Simulation summary

Compound	Space group	Method	Electron band mass [m₀]
barium yttrium oxide (BaY2O4)	Cmcm	GGA-PBEsol	0.60
ordered Mg0.5Hg0.5Te	I-42d	EV93	0.13
F6PbPd	R-3	MS2	1.27
CdF2Se2Sr2	P-4m2	GLLB-SC	0.34